crystal & space group & case & theory & remark & highest-frequency Γ mode without LO–TO splitting [cm-1] \\
\hline
BaSrMgMoO6 & F-43m & at 5 GPa & DFT (PBEsol) & without LO-TO splitting & 832 \\